compound, symmetry, system, theory, remark, result
Be3AlN3, P63/mmc, -, hybrid DFT (HSE06), -, theoretical E_gap 5.44 eV
Ge, P-4m2, -, r²SCAN+rVV10, -, formation energy 0.15 eV per atom
Co3Pt, P21/m, -, DFT (r2SCAN), -, mean atomic volume 12.1 Å³/atom
ZnSnN2, "Pmc2_1, no. 26", -, r²SCAN+rVV10, -, theoretical E_gap 0.46 eV
Mo6AlSi, "Pm-3, no. 200", -, DFT (r2SCAN), -, magnetization M 0.00 μ_B/atom
TiTa2Si6(001) surface, "C222, no. 21", -, DFT (r2SCAN), "on the TaSi2 side of (001), next to Ta", "H2 dissociation barrier relative to the adsorbed molecule at the r2SCAN level 0.19 eV; ETS(H2 dissociation, r²SCAN) -0.38 eV"
Ca5O4Te, P21/m, -, DFT (r2SCAN), -, theoretical E_gap 2.35 eV
ZnVOF5, I4mm, -, hybrid DFT (HSE06), -, theoretical E_gap 4.44 eV
Y3ScO6(21-34) surface, "R-3, no. 148", -, DFT (r2SCAN), -, "r2SCAN E_ads(H2, molecular) -0.14 eV"
Pb2MgCl6, "P-3, no. 147", -, r²SCAN+rVV10, -, magnetization M 0.00 μ_B/atom
NiSc2O4, P4122, -, r²SCAN+U, -, magnetization M 0.00 μ_B/atom
orthorhombic Ba2SiO4, Pnma, (100) surface, DFT (r2SCAN), -, "r2SCAN E_ads(H2, molecular) -0.11 eV"
W2B, "I4/m, no. 87", -, DFT (r2SCAN), -, shear elastic modulus 172 GPa; Young's modulus (Y) 443 GPa
CoPt2, "P6_3mc, no. 186", -, DFT-PBEsol, -, shear elastic modulus 96 GPa; Young's modulus (Y) 257 GPa
CaFeMoSb2(PO4)6, "R3, no. 146", carriers: both, hybrid DFT (HSE06), without spin-orbit coupling, minimum vertical separation between the two highest valence bands near the VBM (HSE06) 0.00 eV
KLiSn2O2F6, "Pnma, no. 62", -, hybrid DFT (HSE06), -, magnetization M 0.00 μ_B/atom